Relaxed structures from a DFT study of interstitial H near the interface of HfO2 on Si(001)

They can include metastable forms and reference structures, such as a clean host or a free molecule. Learned potentials proposed many of the starting structures, and made any amorphous part.

A periodic cell (H5Hf39O90Si104, charge +1), relaxed in r2SCAN:
238
Lattice="10.8885 0 0 0 10.8885 0 -0.3885 -0.5417 31.6355" pbc="T T T"
O 1.336 9.34 0.166
O 1.196 4.138 0.283
Si 7.647 8.38 0.379
Si 0.167 10.471 0.398
Si 5.372 10.711 0.427
Si 2.413 3.066 0.535
Si 10.874 5.181 0.648
Si 7.457 3.17 0.734
Si 5.839 4.964 0.719
Si 2.403 8.209 0.679
Si 1.244 1.305 1.672
Si 9.335 9.468 1.693
Si 6.546 1.331 1.845
Si 9.31 4.017 1.923
Si 3.983 4.096 1.924
Si 6.704 6.788 1.889
Si 3.938 9.494 1.869
Si 1.149 6.739 1.963
Si 8.023 -0.027 3.105
Si 10.735 2.593 3.135
Si 2.558 0.004 3.164
Si 5.289 8.117 3.217
Si 10.636 8.142 3.193
Si 5.226 2.65 3.28
Si 2.594 5.434 3.264
Si 8.059 5.465 3.285
Si 9.362 1.296 4.531
Si 1.195 4.008 4.519
Si 1.164 9.515 4.509
Si 6.672 9.506 4.517
Si 3.877 1.305 4.619
Si 6.635 4.059 4.563
Si 3.919 6.799 4.611
Si 9.388 6.796 4.647
Si 5.3 -0.052 5.907
Si 10.705 -0.046 5.91
Si 2.529 2.689 5.94
Si 8.012 2.682 5.89
Si 5.276 5.411 5.937
Si 10.764 5.392 5.917
Si 2.523 8.16 5.906
Si 7.995 8.161 5.935
Si 1.163 1.324 7.274
Si 6.647 1.327 7.271
Si 9.368 4.044 7.253
Si 3.906 4.051 7.293
Si 1.206 6.769 7.292
Si 6.635 6.789 7.276
Si 3.91 9.495 7.257
Si 9.357 9.498 7.302
Si 2.551 -0.029 8.601
Si 5.279 2.682 8.634
Si 10.713 2.698 8.63
Si 8.021 5.425 8.598
Si 5.26 8.131 8.625
Si 10.716 8.125 8.647
Si 7.996 -0.029 8.655
Si 2.561 5.413 8.664
Si 3.887 1.324 9.979
Si 9.369 1.338 10
Si 1.178 4.043 10.01
Si 6.657 4.074 9.959
Si 3.926 6.779 10.015
Si 9.354 6.755 10.008
Si 1.215 9.499 9.973
Si 6.603 9.492 9.996
Si -0.122 -0.013 11.329
Si 5.216 -0.039 11.346
Si 8.04 2.766 11.322
Si 5.33 5.418 11.349
Si 7.945 8.095 11.336
Si 2.535 2.666 11.363
Si 10.729 5.409 11.381
Si 2.562 8.15 11.351
Si 6.59 1.4 12.601
Si 9.347 9.494 12.569
Si 3.889 4.072 12.685
Si 1.233 6.773 12.707
Si 1.197 1.332 12.784
Si 9.379 4.06 12.783
Si 6.629 6.742 12.796
Si 3.893 9.485 12.762
Si 8.006 0.051 13.816
Si 5.453 2.93 13.941
Si 10.656 8.121 13.933
Si 2.523 -0.067 14.147
Si 2.642 5.446 14.102
Si 5.229 8.102 14.128
Si -0.117 2.733 14.169
Si 8.013 5.381 14.173
Si 6.695 9.6 15.146
Si 9.255 1.327 15.306
Si 9.471 6.758 15.418
Si 1.09 9.395 15.37
Si 1.314 4.11 15.508
Si 6.622 4.057 15.628
Si 3.93 6.762 15.629
Si 3.586 0.941 16.016
Si 8.121 8.342 16.438
Si 1.984 7.646 16.647
Si 10.343 10.598 16.557
Si 0.346 5.877 16.732
Si 5.581 -0.067 16.793
Si 7.686 2.287 16.784
Si 2.885 3.028 16.949
H 2.698 0.239 17.032
Si 5.157 5.263 17.091
O 9.193 9.483 17.188
O 6.623 1.119 17.298
O 6.99 7.633 17.316
O 4.061 4.064 17.492
O 10.615 0.423 18.012
H 8.361 2.853 17.976
H 2.177 8.115 18.038
O 5.118 9.821 18.015
O -0.003 5.414 18.232
O 2.355 2.515 18.406
O 5.737 5.774 18.527
Hf 5.993 7.994 19.044
Hf 9.241 10.232 19.317
O 7.74 8.971 19.398
Hf 1.012 1.41 19.481
O 3.917 7.883 19.58
O 1.679 10.304 19.554
Hf 3.685 9.991 19.719
O 10.567 2.832 19.782
O 8.58 6.143 19.843
O 8.081 0.895 19.874
O 4.332 1.057 19.897
O 5.969 3.016 20.03
Hf 10.114 4.856 19.985
Hf 3.931 3.172 20.233
O 10.129 8.746 20.307
O 2.484 4.574 20.516
Hf 6.837 4.955 20.467
O 5.498 9.729 20.64
O 8.508 3.773 20.671
O 10.492 0.383 20.782
Hf 6.243 0.902 20.773
O 6.53 7.129 20.765
O 2.089 1.966 21.09
O 4.822 5.061 21.061
Hf 3.342 6.619 21.151
Hf 8.394 7.858 21.185
Hf 9.212 2.003 21.393
Hf 0.868 9.581 21.486
O 0.344 5.281 21.555
O 1.528 7.648 21.587
O 2.964 10.07 21.64
O 7.652 9.889 21.879
O 7.309 1.939 22.184
O 4.052 2.877 22.255
Hf 1.663 3.821 22.311
O 4.428 7.673 22.339
O 9.143 6.354 22.419
O 6.909 4.939 22.507
O 5.245 0.473 22.646
O -0.221 2.828 22.563
Hf 3.198 0.865 22.768
Hf 5.711 9.114 22.758
O 3.045 5.443 22.949
O 10.196 8.743 22.857
Hf 0.166 6.773 23.01
Hf 5.023 4.533 23.238
O 1.086 -0.234 23.263
O 7.429 7.971 23.258
O 9.229 0.777 23.396
O 2.044 2.266 23.699
Hf 8.631 9.763 23.725
Hf 7.846 6.016 24.026
Hf 0.212 1.485 24.1
Hf 6.789 1.493 24.1
O 0.871 5.046 24.068
O 5.996 3.254 24.418
O 1.642 7.737 24.355
O 6.687 10.36 24.428
O 3.305 -0.25 24.508
O 5.736 6.001 24.519
O 9.941 6.663 24.845
O 4.976 8.598 24.761
Hf 2.627 6.001 24.962
O 3.674 4.247 25.1
O 8.556 4.425 25.218
Hf 1.664 9.58 25.281
O 5.136 1.338 25.593
O 0.257 2.866 25.55
O 8.878 9.622 25.713
O 0.728 0.402 25.803
O 8.006 1.518 25.767
Hf 10.524 4.809 25.776
O 7.66 7.047 25.852
Hf 4.793 10.278 25.904
Hf 5.683 7.262 26.103
Hf 4.392 2.997 26.413
O 3.669 6.84 26.5
O 1.418 5.664 26.556
Hf 9.415 7.776 26.581
O 0.36 8.709 26.749
Hf 7.805 3.295 26.849
O 3.064 9.489 26.797
O 5.946 4.196 26.902
O 6.244 9.207 27.055
Hf 8.022 -0.126 27.315
O 2.517 2.7 27.348
Hf 0.489 1.831 27.37
O 9.781 3.386 27.366
O 9.902 5.995 27.518
O 4.503 0.331 27.944
O 9.83 0.501 27.875
O 7.103 1.708 28.018
Hf 2.337 6.674 28.127
O 6.127 6.74 28.117
O 8.903 8.902 28.225
O 1.444 0.225 28.56
O 7.834 4.33 28.748
O 3.682 5.299 28.689
Hf -0.059 9.725 28.694
O 4.741 2.959 28.77
Hf 3.134 9.935 28.814
Hf 5.866 4.896 28.882
Hf 10.096 4.629 29.025
O 1.656 8.468 29.016
O 0.541 2.981 29.101
O 6.949 -0.433 29.198
Hf 2.517 3.628 29.158
O 1.206 5.374 29.193
Hf 6.385 8.488 29.175
Hf 5.645 1.173 29.278
O 4.405 8.463 29.263
O 7.5 7.355 30.493
O 10.213 10.238 30.524
O 4.442 -0.017 30.661
O 2.79 2.431 30.744
O 5.366 4.86 30.803
H 7.284 2.284 30.894
O 9.771 5.117 30.924
H 2.666 6.987 31.162
O 6.106 9.024 31.594

A periodic cell (H5Hf39O90Si104, net moment 1 μB), relaxed in HSE06:
238
Lattice="10.8885 0 0 0 10.8885 0 -0.3885 -0.5417 31.6355" pbc="T T T"
O 1.348 9.359 0.186
O 1.193 4.141 0.309
Si 7.648 8.397 0.402
Si 0.174 10.483 0.408
Si 5.384 10.728 0.453
Si 2.412 3.075 0.559
Si 5.844 4.973 0.739
Si 10.876 5.19 0.663
Si 2.406 8.229 0.712
Si 7.458 3.185 0.772
Si 1.242 1.317 1.691
Si 9.34 9.484 1.705
Si 6.551 1.343 1.874
Si 9.315 4.035 1.946
Si 3.986 4.108 1.937
Si 6.704 6.802 1.904
Si 3.943 9.514 1.893
Si 1.148 6.75 1.977
Si 8.03 -0.016 3.124
Si 2.56 0.022 3.185
Si 10.737 2.607 3.155
Si 5.292 8.13 3.236
Si 10.636 8.155 3.207
Si 5.225 2.665 3.295
Si 2.597 5.446 3.277
Si 8.058 5.481 3.303
Si 9.367 1.308 4.55
Si 1.202 4.019 4.534
Si 1.166 9.526 4.52
Si 6.678 9.518 4.532
Si 3.882 1.322 4.634
Si 6.636 4.07 4.576
Si 3.92 6.81 4.626
Si 9.391 6.81 4.66
Si 5.301 -0.038 5.916
Si 10.71 -0.036 5.924
Si 8.012 2.693 5.904
Si 10.767 5.402 5.926
Si 2.524 8.172 5.917
Si 7.996 8.172 5.948
Si 2.533 2.7 5.955
Si 5.277 5.42 5.951
Si 1.17 1.333 7.285
Si 6.649 1.334 7.284
Si 3.91 4.059 7.309
Si 9.374 4.054 7.261
Si 1.21 6.777 7.301
Si 6.64 6.798 7.286
Si 3.915 9.507 7.264
Si 9.361 9.507 7.313
Si 2.557 -0.021 8.61
Si 5.283 2.689 8.649
Si 10.715 2.702 8.635
Si 8.02 5.429 8.604
Si 5.258 8.142 8.627
Si 7.998 -0.023 8.666
Si 2.564 5.423 8.676
Si 10.718 8.13 8.656
Si 3.892 1.325 9.993
Si 9.372 1.351 10.004
Si 1.183 4.045 10.014
Si 6.665 4.083 9.966
Si 3.938 6.787 10.019
Si 9.359 6.756 10.011
Si 1.219 9.505 9.978
Si 6.604 9.495 10
Si -0.123 -0.007 11.328
Si 8.028 2.752 11.331
Si 7.942 8.091 11.335
Si 5.231 -0.034 11.358
Si 2.542 2.676 11.37
Si 5.313 5.411 11.351
Si 10.727 5.405 11.383
Si 2.567 8.153 11.35
Si 6.583 1.424 12.609
Si 9.346 9.494 12.56
Si 3.923 4.053 12.685
Si 1.24 6.768 12.7
Si 1.203 1.33 12.78
Si 9.376 4.055 12.779
Si 6.63 6.73 12.787
Si 3.896 9.485 12.763
Si 7.993 0.047 13.793
Si 10.66 8.12 13.916
Si 2.524 -0.069 14.149
Si 5.313 2.776 14.05
Si 2.647 5.424 14.074
Si 5.228 8.088 14.117
Si -0.117 2.725 14.159
Si 8.002 5.366 14.175
Si 6.689 9.595 15.132
Si 9.25 1.314 15.286
Si 9.467 6.756 15.386
Si 1.085 9.386 15.358
Si 1.322 4.101 15.494
Si 6.604 4.034 15.581
Si 3.927 6.734 15.605
Si 3.572 0.929 16.026
Si 8.124 8.342 16.413
Si 10.336 10.588 16.542
Si 1.98 7.622 16.613
Si 7.674 2.287 16.745
Si 0.336 5.865 16.7
Si 5.573 -0.068 16.776
Si 2.892 3.011 16.937
H 2.692 0.193 17.046
Si 5.167 5.233 17.067
O 9.183 9.483 17.184
O 6.619 1.115 17.271
O 7.005 7.64 17.311
O 4.069 4.042 17.491
H 8.36 2.829 17.942
O 10.611 0.407 18.003
H 2.181 8.082 18.006
O 5.126 9.826 18.018
O -0.031 5.41 18.202
O 2.349 2.522 18.404
O 5.739 5.766 18.504
Hf 5.994 7.988 19.017
Hf 9.233 10.226 19.302
O 7.735 8.962 19.407
Hf 1.009 1.4 19.456
O 3.917 7.89 19.576
O 1.677 10.302 19.56
Hf 3.689 9.994 19.71
O 10.567 2.823 19.78
O 8.074 0.88 19.884
O 4.321 1.063 19.911
O 8.583 6.137 19.859
Hf 10.114 4.847 19.957
O 5.952 3.011 20.052
Hf 3.913 3.176 20.215
O 10.116 8.751 20.311
O 2.478 4.585 20.517
Hf 6.83 4.954 20.46
O 8.503 3.766 20.643
O 5.488 9.743 20.648
O 6.524 7.119 20.742
O 10.49 0.382 20.766
Hf 6.233 0.913 20.776
O 2.08 1.973 21.075
O 4.814 5.064 21.053
Hf 3.342 6.624 21.143
Hf 8.38 7.849 21.177
Hf 9.212 2.002 21.374
O 0.327 5.274 21.545
Hf 0.861 9.581 21.476
O 1.519 7.647 21.583
O 2.955 10.075 21.633
O 7.635 9.876 21.892
O 7.318 1.931 22.189
O 4.023 2.893 22.246
Hf 1.656 3.82 22.3
O 4.426 7.674 22.334
O 9.135 6.36 22.431
O 6.899 4.938 22.503
O 5.238 0.491 22.649
O -0.227 2.821 22.558
Hf 3.188 0.871 22.75
Hf 5.703 9.118 22.754
O 3.04 5.451 22.943
O 10.192 8.741 22.859
Hf 0.156 6.771 23.002
Hf 5.01 4.537 23.226
O 1.086 -0.236 23.26
O 7.415 7.963 23.256
O 9.235 0.761 23.399
O 2.033 2.263 23.686
Hf 8.621 9.755 23.719
Hf 7.837 6.011 24.027
Hf 0.208 1.482 24.089
Hf 6.772 1.491 24.098
O 0.868 5.05 24.064
O 5.957 3.241 24.408
O 1.633 7.736 24.353
O 6.675 10.359 24.421
O 3.309 -0.252 24.498
O 5.738 5.991 24.523
O 9.937 6.652 24.847
O 4.977 8.589 24.766
Hf 2.617 6.004 24.953
O 3.666 4.256 25.091
O 8.551 4.418 25.227
Hf 1.664 9.585 25.266
O 0.248 2.86 25.546
O 5.134 1.331 25.609
O 8.86 9.61 25.711
O 0.734 0.405 25.793
O 7.985 1.513 25.77
Hf 10.519 4.804 25.775
O 7.659 7.04 25.853
Hf 4.792 10.27 25.898
Hf 5.684 7.255 26.107
Hf 4.392 3.003 26.395
O 3.665 6.832 26.497
O 1.417 5.662 26.551
Hf 9.419 7.772 26.574
O 0.351 8.721 26.734
O 3.063 9.491 26.786
Hf 7.813 3.284 26.865
O 5.951 4.173 26.911
O 6.236 9.191 27.056
Hf 8.027 -0.135 27.318
O 2.526 2.693 27.346
Hf 0.497 1.826 27.362
O 9.791 3.387 27.366
O 9.908 5.992 27.518
O 9.839 0.494 27.868
O 4.514 0.309 27.952
O 7.126 1.696 28.038
Hf 2.34 6.653 28.121
O 6.118 6.728 28.127
O 8.916 8.901 28.219
O 1.448 0.215 28.554
O 7.836 4.323 28.747
O 3.687 5.279 28.688
Hf -0.056 9.722 28.692
O 4.746 2.941 28.781
Hf 3.133 9.924 28.796
Hf 5.863 4.878 28.893
Hf 10.106 4.624 29.028
O 1.658 8.453 28.991
O 0.548 2.974 29.091
O 6.954 -0.45 29.189
Hf 2.521 3.611 29.164
O 1.217 5.356 29.19
Hf 6.377 8.479 29.182
Hf 5.654 1.156 29.282
O 4.402 8.466 29.273
O 7.493 7.376 30.514
O 10.235 10.237 30.527
O 4.472 -0.002 30.68
O 2.775 2.437 30.762
O 5.385 4.845 30.815
H 7.288 2.3 30.932
O 9.79 5.108 30.924
H 2.669 7.01 31.194
O 6.109 9.037 31.621

A periodic cell (H9Hf78O180Si208, charge +1), relaxed in HSE06:
475
Lattice="10.8885 10.8885 0 -10.8885 10.8885 0 -0.3885 -0.5417 31.6355" pbc="T T T"
O 1.339 9.357 0.184
O 1.335 20.244 0.179
O 1.193 4.146 0.304
O 1.188 15.027 0.292
Si -3.242 8.389 0.405
Si 7.635 8.385 0.396
Si 0.167 10.482 0.415
Si -5.514 10.716 0.441
Si 5.363 10.708 0.446
Si 0.164 21.37 0.411
Si 2.401 3.07 0.57
Si 2.403 13.957 0.553
Si -0.019 5.186 0.67
Si 2.392 8.223 0.713
Si -5.056 15.855 0.733
Si 5.833 15.854 0.746
Si -0.02 16.07 0.655
Si 2.393 19.112 0.706
Si -3.445 14.069 0.763
Si 7.443 14.069 0.768
Si 1.232 1.312 1.693
Si -1.556 9.484 1.708
Si 9.327 9.48 1.698
Si 1.236 12.203 1.69
Si -1.583 4.028 1.942
Si 3.976 4.103 1.939
Si -4.191 6.797 1.903
Si 6.694 6.794 1.9
Si -6.956 9.506 1.884
Si 3.929 9.503 1.896
Si -4.352 12.225 1.863
Si 6.533 12.222 1.86
Si -1.582 14.917 1.936
Si 3.971 14.988 1.936
Si 1.138 6.748 1.982
Si 1.136 17.633 1.971
Si -2.869 10.872 3.126
Si 8.016 10.868 3.121
Si -0.159 2.604 3.159
Si -5.603 8.128 3.235
Si 5.286 8.123 3.239
Si -0.26 8.156 3.215
Si -8.334 10.906 3.185
Si 2.552 10.908 3.189
Si -0.158 13.494 3.155
Si -0.261 19.042 3.205
Si 2.59 5.444 3.282
Si -2.837 5.476 3.304
Si -5.669 13.549 3.296
Si 5.216 13.547 3.294
Si 2.586 16.332 3.276
Si -2.837 16.362 3.3
Si 1.195 4.017 4.535
Si -4.22 9.518 4.531
Si 1.159 9.526 4.525
Si 6.669 9.515 4.532
Si -1.529 12.195 4.549
Si 9.357 12.192 4.546
Si 1.194 14.907 4.534
Si 1.158 20.412 4.518
Si 3.914 6.808 4.631
Si -7.014 12.208 4.636
Si 3.874 12.208 4.639
Si -4.257 14.955 4.577
Si 6.629 14.955 4.574
Si 3.912 17.697 4.624
Si -1.507 6.808 4.663
Si -1.506 17.696 4.659
Si -0.127 5.401 5.93
Si 2.52 8.173 5.924
Si -5.594 10.848 5.922
Si 5.294 10.847 5.922
Si -0.186 10.854 5.93
Si 10.703 10.851 5.925
Si -2.882 13.581 5.909
Si 8.006 13.58 5.905
Si -0.128 16.289 5.93
Si 2.519 19.061 5.92
Si 2.525 2.699 5.96
Si 5.273 5.417 5.956
Si -2.902 8.174 5.951
Si 7.988 8.171 5.951
Si 2.524 13.589 5.96
Si 5.271 16.308 5.951
Si 1.163 1.333 7.288
Si -1.519 4.053 7.262
Si 3.903 4.058 7.312
Si -4.257 6.799 7.287
Si 1.205 6.776 7.303
Si 6.634 6.797 7.29
Si -6.977 9.503 7.27
Si -1.536 9.509 7.315
Si 3.912 9.503 7.272
Si 9.354 9.508 7.313
Si -4.246 12.223 7.285
Si 1.163 12.223 7.29
Si 6.643 12.224 7.283
Si -1.519 14.943 7.266
Si 3.903 14.951 7.309
Si 1.206 17.666 7.302
Si -0.177 2.705 8.644
Si -2.874 5.431 8.605
Si -5.634 8.14 8.641
Si 5.255 8.138 8.642
Si -8.336 10.868 8.615
Si 2.551 10.868 8.617
Si -0.177 13.594 8.647
Si 5.278 13.583 8.65
Si -2.873 16.319 8.611
Si 2.559 5.425 8.683
Si -0.177 8.133 8.657
Si -2.898 10.869 8.673
Si 7.992 10.871 8.669
Si -5.61 13.578 8.654
Si 2.56 16.316 8.683
Si -0.173 19.022 8.657
Si -1.527 1.358 10.008
Si 1.179 4.05 10.023
Si -4.231 4.091 9.965
Si -6.953 6.784 10.034
Si -1.535 6.759 10.008
Si 3.934 6.781 10.033
Si -9.674 9.507 9.981
Si -4.288 9.498 10.011
Si 1.212 9.503 9.98
Si 6.602 9.5 10.005
Si -7.001 12.214 9.997
Si -1.528 12.246 10.01
Si 3.889 12.22 9.991
Si 1.181 14.94 10.023
Si -4.231 14.975 9.969
Si -1.531 17.651 10.01
Si -0.13 -0.001 11.328
Si -2.873 2.761 11.334
Si -2.945 8.09 11.343
Si 7.949 8.101 11.339
Si -0.133 10.883 11.329
Si -2.872 13.645 11.341
Si 2.543 2.681 11.38
Si -5.583 5.403 11.373
Si -0.169 5.416 11.391
Si 5.305 5.401 11.371
Si -8.323 8.16 11.36
Si 2.56 8.154 11.36
Si -5.661 10.861 11.371
Si 5.227 10.865 11.361
Si 2.545 13.57 11.377
Si -0.163 16.307 11.392
Si -1.536 9.489 12.568
Si 9.354 9.501 12.569
Si -4.31 12.324 12.618
Si 6.579 12.326 12.607
Si 3.935 4.032 12.709
Si 1.24 6.766 12.713
Si 3.936 14.921 12.708
Si 1.246 17.663 12.71
Si 1.196 1.333 12.779
Si -1.525 4.069 12.777
Si -4.262 6.738 12.796
Si 6.63 6.745 12.78
Si -7.001 9.496 12.78
Si 3.882 9.503 12.764
Si 1.197 12.218 12.772
Si -1.523 14.961 12.777
Si -2.911 10.921 13.786
Si 7.988 10.946 13.786
Si -0.202 8.147 13.94
Si -0.192 19.049 13.933
Si -0.127 2.738 14.15
Si 2.642 5.404 14.084
Si -5.668 8.092 14.135
Si 5.226 8.109 14.105
Si -5.614 13.6 14.126
Si -0.121 13.624 14.142
Si 5.267 13.586 14.117
Si 2.646 16.3 14.08
Si -2.892 5.376 14.192
Si -8.336 10.876 14.179
Si 2.542 10.866 14.174
Si -2.886 16.285 14.181
Si 6.679 9.613 15.131
Si -4.214 9.601 15.158
Si -1.637 12.201 15.25
Si -1.645 1.335 15.273
Si -1.42 6.77 15.395
Si -9.759 9.431 15.396
Si 1.118 9.424 15.4
Si -1.415 17.678 15.386
Si 1.303 4.087 15.516
Si 3.959 12.197 15.546
Si 1.306 14.986 15.5
Si -4.298 4.027 15.582
Si -6.964 6.719 15.617
Si 3.922 6.752 15.578
Si -6.92 12.207 15.556
Si -4.296 14.961 15.578
Si -2.778 8.342 16.426
Si 8.135 8.387 16.406
Si -0.562 10.603 16.531
Si 10.352 10.629 16.527
Si 1.99 7.627 16.622
Si 1.986 18.514 16.623
Si 0.339 5.874 16.702
Si 5.552 10.886 16.737
Si -3.192 13.202 16.691
Si 0.334 16.766 16.69
Si -5.33 10.896 16.756
Si 7.68 13.186 16.755
Si 2.935 2.988 16.892
Si 2.903 13.851 16.877
Si 5.133 5.284 17.072
Si 5.136 16.08 17.092
O -1.708 9.489 17.187
O 9.199 9.528 17.178
O 7.018 7.728 17.335
O 6.639 12.005 17.305
O -4.261 12.061 17.293
O -3.875 7.662 17.369
O 4.01 4.109 17.484
O 4.026 14.898 17.557
H -2.511 2.838 17.948
H -2.494 13.73 17.894
O -0.251 0.452 17.99
H 2.209 8.058 18.02
O -5.854 9.925 17.996
O 5.005 9.917 17.968
O -0.298 11.313 17.995
H 2.175 18.953 18.023
O -0.012 5.431 18.216
O -0.027 16.32 18.202
O -8.411 13.213 18.33
O 2.329 13.201 18.263
O -5.158 5.742 18.521
O 5.687 5.904 18.488
Hf 5.976 8.073 19.009
H -4.457 13.579 19.035
Hf -4.923 7.938 19.056
Hf -1.647 10.214 19.27
Hf 9.251 10.267 19.271
Hf 1.032 1.407 19.441
O 7.733 9.037 19.417
Hf 0.976 12.295 19.447
O -3.211 9.025 19.458
O -9.174 10.312 19.522
O -7.009 7.857 19.557
O 3.901 7.923 19.604
O 1.656 10.311 19.55
O -4.935 14.211 19.578
Hf -7.195 9.98 19.704
Hf 3.665 10.019 19.723
O -0.261 2.851 19.794
O -2.819 11.771 19.847
O -0.344 13.74 19.776
O -2.286 17.106 19.846
O -2.283 6.148 19.867
O 8.109 11.8 19.903
Hf -0.785 15.768 19.936
Hf -0.748 4.854 19.958
O -6.325 11.891 20.018
O 4.33 11.96 19.964
O 5.978 13.882 20.078
Hf 3.939 14.052 20.232
O -0.782 8.735 20.279
Hf -6.94 14.015 20.252
O -0.761 19.679 20.28
Hf -4.034 16.004 20.426
O 2.498 4.49 20.503
Hf -4.049 4.924 20.477
O 2.472 15.454 20.479
O 5.482 9.749 20.632
O -2.44 14.696 20.573
O -2.355 3.768 20.659
O 6.53 7.193 20.736
O -5.467 9.502 20.696
O -0.359 0.4 20.755
O -4.345 7.071 20.751
O -0.44 11.274 20.757
Hf 6.261 11.782 20.798
Hf -4.516 11.334 20.904
O 4.838 5.016 21.035
O -8.708 12.826 21.044
O 4.808 15.925 21.05
O 2.067 12.872 21.053
Hf 3.281 17.449 21.102
Hf 3.36 6.626 21.154
Hf -2.477 7.807 21.17
Hf -2.48 18.815 21.178
Hf -1.728 12.931 21.321
Hf -1.659 2 21.395
O 0.367 5.297 21.533
Hf -10.026 9.588 21.471
Hf 0.84 9.578 21.468
O 0.323 16.156 21.529
O 1.531 7.652 21.593
O -7.933 10.058 21.626
O 2.925 10.084 21.641
O 1.502 18.531 21.56
O -3.334 9.886 21.924
O 7.612 9.925 21.901
O -3.646 12.766 22.1
O 7.336 12.81 22.22
O -6.705 13.699 22.236
Hf 1.655 3.815 22.291
O 4.431 7.664 22.335
O 4.007 13.778 22.26
Hf 1.624 14.685 22.284
O -1.753 6.323 22.441
O -6.503 7.537 22.364
O -1.752 17.274 22.403
O -4.001 4.917 22.516
O -0.285 13.693 22.546
O -3.972 15.885 22.465
O -0.193 2.826 22.557
O -5.627 11.198 22.72
O 5.229 11.373 22.66
O -0.754 8.713 22.811
Hf 5.709 9.126 22.769
Hf -7.649 11.72 22.756
Hf 3.176 11.758 22.754
O -0.718 19.641 22.815
O 3.071 5.401 22.931
Hf -5.256 8.95 22.856
O 2.987 16.301 22.919
Hf 0.163 6.764 23.015
Hf 0.15 17.659 22.992
O 7.429 7.991 23.247
Hf -5.816 15.388 23.233
Hf 4.983 15.443 23.229
O -3.474 7.939 23.26
O -9.777 10.639 23.259
O 1.023 10.623 23.259
O -1.752 11.64 23.409
O 9.3 11.648 23.38
O 2.081 2.259 23.648
Hf 8.624 9.784 23.733
O 1.981 13.13 23.662
Hf -2.297 9.72 23.761
Hf -3.047 5.975 24.048
Hf -3.037 16.923 24.019
Hf 0.256 1.474 24.087
O 0.883 5.036 24.053
Hf -4.074 12.347 24.08
Hf 0.152 12.35 24.08
Hf 6.733 12.39 24.117
O 0.84 15.932 24.053
O 1.626 18.628 24.336
O 1.636 7.709 24.355
O 6.684 10.365 24.422
O -4.759 14.142 24.356
O 5.909 14.136 24.419
O -5.144 5.992 24.534
O 5.752 5.992 24.514
O -4.192 10.329 24.536
O -7.572 10.629 24.518
O 3.283 10.631 24.494
O -5.944 8.564 24.793
O 4.98 8.597 24.759
O -0.954 17.554 24.833
Hf 2.642 5.966 24.948
O -0.947 6.635 24.851
Hf 2.594 16.891 24.947
O 3.721 4.217 25.1
O 3.648 15.154 25.081
O -2.332 4.399 25.229
O -2.332 15.331 25.219
Hf -9.211 9.572 25.288
Hf 1.648 9.567 25.278
O 0.281 2.852 25.546
O 0.23 13.734 25.527
O 5.105 12.214 25.614
O -5.756 12.257 25.569
O -1.972 9.596 25.714
O 8.874 9.617 25.712
Hf -0.354 4.787 25.78
O -10.141 11.288 25.793
O 0.709 11.279 25.78
O -2.874 12.394 25.768
O 7.967 12.401 25.76
Hf -0.376 15.685 25.769
O -3.226 17.949 25.841
O -3.227 7.039 25.854
Hf -6.069 10.292 25.908
Hf 4.766 10.265 25.913
Hf 5.69 7.256 26.104
Hf -5.204 7.231 26.151
Hf 4.39 13.906 26.389
O 1.436 5.638 26.543
O -7.233 6.818 26.491
O 3.67 6.825 26.482
Hf -6.525 13.861 26.465
O 1.405 16.556 26.542
Hf -1.458 7.749 26.594
Hf -1.461 18.658 26.576
O 0.362 8.688 26.743
O 0.361 19.599 26.736
O -7.806 9.486 26.793
O 3.048 9.487 26.791
Hf -3.09 14.171 26.832
Hf -3.072 3.273 26.882
O -4.93 4.176 26.909
O -4.953 15.047 26.908
O -4.662 9.164 27.066
O 6.226 9.189 27.052
Hf 8.023 10.738 27.326
Hf -2.855 10.751 27.311
O 2.52 13.582 27.335
O -1.107 14.27 27.35
Hf 0.493 1.815 27.374
O 2.507 2.688 27.378
O -1.09 3.375 27.36
Hf 0.489 12.708 27.351
O -0.973 5.969 27.515
O -0.988 16.877 27.511
O -1.052 0.488 27.866
O -6.369 11.215 27.932
O -1.054 11.376 27.871
O 4.508 11.18 27.959
O -3.773 12.577 28.015
O 7.123 12.569 28.038
O -4.766 6.712 28.147
Hf 2.352 6.657 28.12
O 6.124 6.721 28.116
Hf 2.339 17.537 28.125
O -1.972 8.891 28.218
O 8.921 8.901 28.214
O 1.442 11.098 28.544
O -9.439 11.099 28.552
O 3.684 5.269 28.678
Hf -0.059 9.718 28.709
O -3.055 15.201 28.728
O 3.685 16.154 28.679
Hf -0.054 20.607 28.706
O -3.05 4.306 28.754
Hf -7.745 9.922 28.802
Hf 3.126 9.921 28.824
O -6.146 13.822 28.784
O 4.749 13.818 28.77
Hf -5.03 4.859 28.908
Hf -5.022 15.762 28.89
Hf -0.784 4.612 29.04
O -9.225 8.455 28.992
O 1.65 8.452 29.002
Hf -0.797 15.503 29.019
O 0.535 2.968 29.106
O 0.538 13.855 29.077
Hf 2.503 3.618 29.193
O 1.214 5.359 29.185
O 4.372 8.423 29.241
Hf -4.51 8.475 29.203
Hf 6.353 8.466 29.191
O -3.931 10.435 29.179
O 6.944 10.423 29.189
Hf 2.509 14.491 29.16
O 1.211 16.237 29.177
O -6.489 8.452 29.262
Hf -5.222 12.043 29.286
Hf 5.649 12.033 29.286
O -3.387 7.368 30.516
O 7.478 7.362 30.505
O -0.66 10.239 30.531
O 10.229 10.242 30.527
O 4.441 10.847 30.658
O -6.422 10.867 30.655
O -5.514 4.837 30.818
O -8.116 13.32 30.772
O 2.771 13.316 30.754
O -5.51 15.73 30.806
O -1.1 5.108 30.927
H -3.63 13.187 30.916
H 7.258 13.193 30.921
O -1.106 15.987 30.913
H 2.655 7.005 31.193
H 2.653 17.896 31.184
O -4.786 9.027 31.597
O 6.084 9.017 31.597
